r2SCAN on HSE06 geometries predicts that In on Ga's site next to a vacancy of N in wurtzite GaN (P63mc) (charge +2, spin 1/2, about Cs symmetry, nucleus: Ga with 4 N at 1.92 to 1.95 Å, 3.22 Å from the atom with the most spin) (remark: rough, as it's sensitive to the k-mesh; the isotropic part lacks core polarization; in a test radical the isotropic part was over 25% off the all-electron value) has an isotropic hf interaction constant a of ⁶⁹Ga of 23.2 MHz and a ⁶⁹Ga anisotropic hyperfine parameter b (A∥ = a + 2b) of 0.92 MHz.
a collision-limit estimate on r2SCAN-D4//PBE0-D3(BJ) gives the gas-phase reaction Mn(C5Me5)2 → Mn(C5Me5) + C5Me5 (remark: not checked against measurements; the functionals disagree widely) a log10 of the upper limit to the high-pressure-limit rate constant (s⁻¹) at 200 °C of -12.3, a log10 of the upper limit to the high-pressure-limit rate constant (s⁻¹) at 300 °C of -6.4 and a log10 of the upper limit to the high-pressure-limit rate constant (s⁻¹) at 400 °C of -2.3.
LAK on r2SCAN geometries predicts that an O atom (neighbours In at 2.13 Å (which has 4 O), In at 2.14 Å (5 O), In at 2.19 Å (6 O), In at 2.23 Å (6 O); 3.53 Å from the defect) at an O vacancy holding one H (charge 0; as H on metal; the missing O was bonded to 2 In and 1 Zn; nearest metals In at 2.1 Å, In at 2.2 Å, Zn at 2.8 Å, In at 3.5 Å and Zn at 3.7 Å) in non-crystalline In-Zn oxide of metal composition In:Zn = 2:1 (remark: a learned potential made the glass; it may ionize in a larger cell; this form is never the stable one in HSE06) has a spin-up minus spin-down s-electron count in the atomic PAW sphere of 0.006 electrons and an on-site p spin magnetisation within the PAW radius of 0.057 electrons.
transition-state theory on r2SCAN+rVV10 gives the reaction Mg-O + NH3 → Mg-NH2 + H-O of one molecule with one Mg-O bond in MgSiO₃ (amorphous) (site: one bond selected for low TS energy, length: 1.91 Å, attacked Mg neighbours: 5 O, leaving O neighbours: 1 Si + 2 Mg, angles to the bond at O: 88°, 170°) (remark: not checked against measurements; a learned potential made the glass; other bonds change too; may be several orders of magnitude too high; the search is unsure in glasses with a metal; includes the molecule's move from another atom, where it may react more easily; the attacked bond doesn't fully break; no tunnelling or back reaction) an intrinsic rate constant at 25 °C with the molecule in place at the bond (log10 of the value in s⁻¹) of -6.3.
harmonic transition-state theory on r2SCAN+rVV10//rev-vdW-DF2 gives the reaction MoCl5* → MoCl4* + Cl* on Mo(321) precovered with 7.2 Cl per nm² (1.11 nm² cell) (remark: the same calculation in rev-vdW-DF2 missed its lab check on clean surfaces' barriers; the barrier may be too high, as the path starts above the reactants' lowest state; the layer rearranges into a higher form than its reference, and a lower one may exist; any barrier to entering the layer is left out; no saddle was found on the path) a base-10 logarithm of the reaction probability per incident gas molecule at 300 °C, if not blocked by the layer of 0.0.
binary-encounter-Bethe (BEB) theory on Hartree-Fock orbitals with an ωB97M-V threshold gives gaseous SeCl(OSiMe3) (name: chloro(trimethylsiloxo)selenium) (remark: not checked against measurements) an electron-impact TICS at 10 eV of 0.302 Å², an electron-impact TICS at 12 eV of 0.778 Å², an electron-impact TICS at 15 eV of 2.38 Å², an electron-impact TICS at 20 eV of 6.86 Å², an electron-impact TICS at 30 eV of 13.2 Å² and an electron-impact TICS at 50 eV of 18.5 Å².
HSE06 predicts that Fe substituting for Mo adjacent to V_Se in free-standing monolayer 2H-MoSe₂ (remark: such sites, shapes and spins missed their lab check) has a total spin magnetisation (q = -2) of 4 Bohr magnetons, a nearest-neighbour Fe–Se distance in charge state -2 of 2.43 angstrom and a q_Bader(Fe), charge state -2 of 0.95 e.
r2SCAN+rVV10//rev-vdW-DF2 gives CH₃C(CH₂)NC(CH₂)NC(CH₂)CH₃* → CH₃C(CH)NC(CH₂)NC(CH₂)CH₃* + H* on η2-CuAl(001) (Al/Cu-terminated, axis convention b < c < a) (remark: not checked against measurements) an energy change of the surface reaction, each species adsorbed on its own of 0.07 eV.
HSE06 on r2SCAN geometries predicts that an O atom (bonded to 1 In and 3 Zn at 1.95 to 2.14 Å) in non-crystalline In-Zn oxide of metal composition In:Zn = 1:1 (undefected host, quenched structure no. 6) (remark: such values missed their lab check; a learned potential made the glass) has a ¹⁷O C_Q of 1.58 MHz.
B3LYP-D4/C-PCM predicts that the first intermediate in the aqueous cleavage of the Si-N bond of SiF3-N(SiH3)2 (a cluster model of silicon nitride) by water (6 further explicit waters, in pure water, associative path; at this point: adduct) has an internuclear distance of the scissile Si–N bond to the leaving group of 1.739 angstrom, a new Si–O bond length of 1.715 angstrom and an angle between the newly formed bond and the leaving-group bond of 123 degrees.
rev-vdW-DF2 gives the reaction Al(CH3CH(CH2)CH3)3* → Al(CH3CH(CH2)CH3)2* + CH3CH(CH2)CH3* on Al-terminated RuAl(100) precovered with 1.9 tmm per nm² (1.61 nm² cell, tmm: trimethylenemethane) a d(Al–C) at the transition state for the bond being cleaved of 2.33 angstrom, an absolute value of the transition-state imaginary frequency, frozen slab of 527 1/cm, a transition-state net Bader charge of the adsorbate of -0.55 e and a ZPE difference between transition state and initial state of -0.02 eV.
ωB97X-D3(BJ) gives the gas-phase ligand exchange NbH3Cp2 + AlCl3 → NbH2Cp2Cl + AlHCl2 a r(Nb–H) of the reacting bond in the first reactant of 1.74 angstrom, a Mayer bond order of the reacting Nb-H bond in the first reactant of 0.85, a q(Nb) (Hirshfeld, reactant 1) of 0.41 e, a R_Al–Cl (reacting bond in reactant 2) of 2.07 angstrom, an Al–Cl Mayer bond order in the second reactant (reacting bond) of 1.27 and a Hirshfeld charge on Al in the second reactant of 0.54 e.